Task: estimate the a mean-field microkinetic model on rev-vdW-DF2 (worse than guessing on published processes) result for thermal ALD of Ru on Ru(0001) from RuH2(PF3)4, then CH3CH(CH3)OH (doses: 10 Pa for 2 s then 100 Pa for 10 s, with 5 s purges) (remark: this model missed its lab check; unlimited, CVD-like growth from an endless supply of gas, with solid C favoured; not yet steady).
Answer: net per-cycle Ru growth at 400 °C 0.30 atoms/nm²